First-principles data

crystal, symmetry, case, functional, calculated band gap [eV]
Cs2TiF2I4, C2/m, at the lattice parameters of Cs2TiF2Br4, DFT-HSE06, 1.52